Calculated properties

## Fe₄TiSc (space group F4̄3m)
r2SCAN results
remark: doubtful
density of states within about 0.4 eV of the Fermi level: 0.423 states/eV per atom
spin polarisation near the Fermi level: -6.61 %
largest spin moment on one atom: 2.539 μB

## TiMo2Ga9 (space group Fmmm)
vdW-DF3-opt1 results
density of states within about 0.4 eV of the Fermi level: 0.423 states/eV per atom

## Zr₂ScN₃ (space group C2/m)
r2SCAN results
density of states within about 0.4 eV of the Fermi level: 0.270 states/eV per atom

## Pb₂Sn₄SiC (space group I4̄)
r2SCAN results
density of states within about 0.4 eV of the Fermi level: 0.160 states/eV per atom
highest zone-centre vibration of the computed cell: 508.9 cm⁻¹
energy of mixing from Sn2PbSi and Sn2PbC in the I-42d structure: 1.143 meV/atom

## ordered Ba₀.₂₅Sr₀.₇₅Al₂ (space group P3m1), at the lattice parameters of BaCa₃Al₈
HISS+SOC results
density of states within about 0.4 eV of the Fermi level: 0.379 states/eV per atom

## BeCu2GeTe4 (space group I-42m)
r2SCAN results
density of states within about 0.4 eV of the Fermi level: 0.185 states/eV per atom

## SnSTe (space group F4̄3m)
PBEsol results
density of states within about 0.4 eV of the Fermi level: 0.353 states/eV per atom

## Ba3SrPt4Ni4 (space group Pmm2)
vdW-DF2 results
density of states within about 0.4 eV of the Fermi level: 0.761 states/eV per atom
energy of mixing from SrPtNi and BaPtNi in the Imma structure: 6.467 meV/atom

## Al₃MnTiZrHf (space group P3m1)
LDA results
density of states within about 0.4 eV of the Fermi level: 0.826 states/eV per atom
spin polarisation near the Fermi level: 11.00 %
largest spin moment on one atom: 2.039 μB

## Au₂CuAsSe₄ (space group I4̄2m)
HSE06 results
density of states within about 0.4 eV of the Fermi level: 0.116 states/eV per atom
highest zone-centre vibration of the computed cell: 253.1 cm⁻¹

## PbAlHf₄ (space group I422)
MS-B86bl results
density of states within about 0.4 eV of the Fermi level: 0.677 states/eV per atom

## NbNi2Al3 (space group P4/mmm)
r2SCAN results
density of states within about 0.4 eV of the Fermi level: 0.413 states/eV per atom

## Al₉MoNb₂ (space group Fmmm)
BEEF-vdW results
density of states within about 0.4 eV of the Fermi level: 0.343 states/eV per atom
highest zone-centre vibration of the computed cell: 387.7 cm⁻¹

## Hg₄Cd₃ZnMg₄ (space group P4̄3m)
PBEsol results
density of states within about 0.4 eV of the Fermi level: 0.376 states/eV per atom
shear modulus (Hill average): 7.56 GPa
Young's modulus (Hill average): 21.56 GPa
elastic constant C11: 55.67 GPa
elastic constant C12: 45.26 GPa
elastic constant C44: 9.70 GPa

## TiWSe₃Te (space group P3m1), ε_biax = -3% in the (0001) plane
optB88-vdW results
density of states within about 0.4 eV of the Fermi level: 0.457 states/eV per atom

## AlGa₃NSb₃ (space group Pm)
r2SCAN+D4 results
density of states within about 0.4 eV of the Fermi level: 0.141 states/eV per atom